DFT results

Formula	Symmetry	System	Functional	Result
TaHf2SSe5	Cm	free-standing 2D crystal, 1 layer	r²SCAN+D3(BJ)	DOS near E_F (about ±0.2 eV) 0.315 states/eV per atom
Rh2Co3	R-3m	-	DFT-PBEsol	DOS near E_F (about ±0.2 eV) 1.349 states/eV per atom; spin polarization around the Fermi energy -16.39 %; largest atomic spin magnetic moment 1.800 μB
Ti3CN2	Cmcm	(010) surface plane, 12.7 Å film	DFT (LDA)	DOS near E_F (about ±0.2 eV) 0.368 states/eV per atom
NbYN2	Pnma	(010) surface plane, 8.1 Å film	vdW-DF3-opt1	DOS near E_F (about ±0.2 eV) 0.418 states/eV per atom